Q: What does r2SCAN+rVV10 give for Tl2IBr (P4/mmm)?
A: The mass per unit volume is 7.60 g cm⁻³, the energy above the convex hull of competing phases is 10 meV per atom and the cohesive energy of the solid is 2.74 eV/atom.

Task: estimate the r2SCAN result for Ga₂Li₃Ni₄Pt (R3̄m, rhombohedral).
Answer: magnetization M 0.0 μ_B/atom

Q: What does r2SCAN give for ThCoC2 (Amm2)?
A: The enthalpy of formation is -0.3 eV/atom.

Q: What does r2SCAN give for Ru₂Si (Pnma, orthorhombic)?
A: The atomic volume is 13 Å^3/atom.

Q: What does r2SCAN+rVV10 give for NaTlCl2 (R-3m)?
A: The enthalpy of formation is -1.6 eV/atom.

Q: What does r2SCAN+rVV10 give for F₅Ga₂H₂N (C2, monoclinic)?
A: The magnetization M is 0.0 μ_B/atom.

Q: What does r2SCAN+rVV10 give for Ta9W4Os3S2 (P4mm)?
A: The atomic volume is 17 Å^3/atom.

Q: What does r2SCAN give for NaS₂Sc (Fd3̄m, cubic)?
A: The magnetization M is 0.0 μ_B/atom.

Task: estimate the r2SCAN result for GdO(OH) (P212121).
Answer: mass per unit volume 7.02 g cm⁻³, energy above the convex hull of competing phases 21 meV per atom and cohesive energy of the solid 5.77 eV/atom

Task: estimate the r2SCAN+rVV10 result for CoKS₂ (I4̄m2, tetragonal).
Answer: enthalpy of formation -0.8 eV/atom

Task: estimate the HSE06 with spin-orbit coupling result for CdZnS2 (I-42d).
Answer: E_g,dir − E_g (HSE06+SOC) 0.00 eV and decrease in the HSE06 bandgap on including SOC 0.02 eV

Q: What does r2SCAN+U give for Co₂Mn₃O₈ (Pmn2₁, orthorhombic)?
A: The magnetization M is 0.2 μ_B/atom.

Q: What does r2SCAN+rVV10 give for Ge₂Mn₄Pt₂Y (I4/mmm, tetragonal)?
A: The mass per unit volume is 9.41 g cm⁻³, the energy above the convex hull of competing phases is 42 meV per atom, the cohesive energy of the solid is 4.91 eV/atom and the electronic density of states at the Fermi level N(E_F) is 0.50 per eV per atom.

Q: What does PBE give for GaIn₄Mg₂Sn (P4/mmm, tetragonal)?
A: The calculated electronic band gap is 0.0 eV.

Q: What does r2SCAN give for Na₂O₁₂W₃Zn₂ (P1, triclinic)?
A: The enthalpy of formation is -2.1 eV/atom.

Task: estimate the DD-r2SCANH with spin-orbit coupling result for Ba₂O₇Pb₂Sr (Pca2₁, orthorhombic).
Answer: calculated electronic band gap 2.0 eV